First-principles data

compound & case & method & remark & breaking Rh-C bond distance at the TS [Å] & TS imaginary mode frequency with a frozen slab (absolute value) [cm-1] & net charge on the adsorbate at the saddle point (Bader partitioning) [e] & zero-point energy correction to the forward activation energy [eV] \\
\hline
reaction Rh(MeCp)(chd)* → Rh(chd)* + (MeCp)* on Rh(111) precovered with 7.6 O per nm² & 1.57 nm² cell, chd: 1,3-cyclohexadiene & rev-vdW-DF2 & the layer has a lower arrangement that the search missed; the search may have missed a lower arrangement of the layer & 3.04 & 64 & 1.02 & -0.06 \\